First-principles data

At the DFT-HSE06 level, Al-site Ag in alpha-aluminium trifluoride (R3̄c) (remark: this charge state isn't settled) shows a nearest-neighbor Ag-F distance (charge state -1) of 2.04 Å, a Δr(Ag) from the lattice site, q = -1 of 0.00 Å, a nearest-neighbor Ag-F distance (charge state -2) of 2.23 Å and a Δr(Ag) from the lattice site, q = -2 of 0.02 Å.